Computed values

AgSnO5P (#15), Al substituting for Sn by r2SCAN with HSE06 band edges (remark: further charges may be stable) -> (−/0) acceptor level above the valence band 1.50 eV, (−/0) acceptor level below the conduction band 1.69 eV
NdGa3B4O12 (#155), N substituting for O, atomic position 9e: 0.59, 0, 0.5 by r2SCAN with HSE06 band edges (remark: further charges may be stable; 4f levels left out) -> (−/0) acceptor level above the valence band 2.35 eV, (−/0) acceptor level below the conduction band 4.30 eV
AlLi3N2 (#206), N vacancy defect, Wyckoff position 8a (0, 0, 0) by r2SCAN with HSE06 band edges -> (2+/3+) triple donor level above the valence band 0.32 eV, (2+/3+) triple donor level below the conduction band 3.83 eV, (+/2+) double donor level above the valence band 1.12 eV, (+/2+) double donor level below the conduction band 3.03 eV, (0/+) donor level above the valence band 4.04 eV, (0/+) donor level below the conduction band 0.11 eV
CaCN2 (R-3m), Li on Ca's site by r2SCAN with HSE06 band edges (remark: further charges may be stable) -> (−/0) acceptor level above the valence band 0.95 eV, (−/0) acceptor level below the conduction band 3.87 eV
ZnHgSe2 (#33), Pm substituting for Hg by HSE (remark: 4f levels left out) -> (0/+) donor level above the valence band 1.07 eV, (0/+) donor level below the conduction band 0.00 eV
tetragonal CdCu2GeSe4, antisite Cu on the Cd sublattice by r2SCAN with HSE06 band edges -> (−/0) acceptor level above the valence band 0.05 eV, (−/0) acceptor level below the conduction band 0.80 eV
BeZn2O3 (#44), H at an interstitial site by r2SCAN with HSE06 band edges -> (0/+) donor level above the valence band 3.52 eV, (0/+) donor level below the conduction band 0.06 eV
TiO2(B), S substituting for O, Wyckoff 4i, at 0.13 0 0.5 in direct coordinates by r2SCAN with HSE06 band edges (remark: further charges may be stable) -> (2+/4+) transition level above the valence band 2.13 eV, (2+/4+) transition level below the conduction band 2.24 eV, (0/2+) transition level above the valence band 2.61 eV, (0/2+) transition level below the conduction band 1.77 eV